compound & space group & case & functional & remark & ionization energy [eV] \\
\hline
SSeW & - & two-dimensional structure & hybrid DFT (HSE06) & doubtful & 6.20 \\
ZnBi intermetallic & Pbca & (001)-oriented surface, 8.3 Å film & DFT (LDA) & - & 4.34 \\
InSSbTe$_2$ & - & two-dimensional structure & DFT (PBEsol) & doubtful & 5.70 \\
ordered In$_{0.5}$Ga$_{0.5}$S & P6$_3$mc & two-dimensional structure, 3 layers & HSE06@PBE & doubtful & 6.75 \\
Bi$_3$SbTe$_6$ & - & Sb$_{Bi}$[0] defect (site 3 of 3) in a sheet, 20-atom cell & HSE06@PBE & - & 5.47 \\
silver selenide (Ag$_2$Se) & P2$_1$2$_1$2$_1$ & (100)-oriented surface, 9.0 Å film & rSCAN & - & 5.65 \\
HfSiC2 & P3m1 & (11-20) surface, 8.4 Å film & PW91 & - & 3.84 \\
ordered In$_{0.25}$Ga$_{0.5}$Al$_{0.25}$P(010) surface & Cm & 9.8 Å film & DFT (PBEsol) & - & 5.45 \\